Computed values

Calculations on diamond (C) (+1.2% biaxial strain in the (001) plane) with SCC-DFTB (tight binding) (remark: without LO-TO splitting) yield a highest zone-center phonon of 1361 cm⁻¹. Measurements on unstrained C (diamond, Fd-3m) find a highest zone-centre phonon of 1332 cm⁻¹ (single crystal, T2g, Raman).
Calculations on BaAlPO₃F₂ (space group P6̄2c) with revPBE (remark: doubtful: it includes the strain energy of another functional's geometry) yield a formation energy of -2.3 eV per atom.
Calculations on AsTe (space group Fm3̄m) (-1% biaxial strain in the (111) plane) with DFT (LDA) (remark: doubtful) yield a density of states within about 0.2 eV of the Fermi level of 0.528 states/eV per atom and a mean Fermi velocity of 14.85 10⁵ m/s.
With PET-OMat-S+D3(BJ) (machine-learned potential), we obtain for ordered In₀.₅Al₀.₅Sb (space group P3m1) a shear modulus (Hill average) of 20.34 GPa, a Young's modulus (Hill average) of 53.11 GPa, an elastic constant C11 of 76.51 GPa, an elastic constant C12 of 32.24 GPa, an elastic constant C13 of 26.70 GPa and an elastic constant C33 of 85.48 GPa.